near-interface O vacancy with incorporated NH in model 2 of the a-SiO₂/a-InGaZnO₄ stack, 1.7 Å into the a-SiO₂ from interface 1 by TASK (remark: one site in one model; one charge is only metastable; the passivant doesn't stay bonded at the defect; includes a wider rearrangement of the stack; the same calculation in HSE06 missed its lab check) → trap energy ET − EV for the +4/+3 transition, with respect to the a-InGaZnO₄ valence band -1.27 eV, trap energy ET − EV for the +3/+2 transition, with respect to the a-InGaZnO₄ valence band -0.39 eV
interstitial O near the interface of amorphous Al2O3 on amorphous InGaZnO4, 2.3 Å into the amorphous InGaZnO4 from interface 1, bonded to 2 O at charge +2, bonded to 2 Ga + 1 Zn at charge -2 by HISS (remark: one site in one model; a metastable level in HSE06; the defect moves or rebonds away from this site; not converged with the cell's size; the same calculation in HSE06 missed its lab check) → trap energy ET − EV for the 0/-1 transition, with respect to the a-InGaZnO₄ valence band 2.49 eV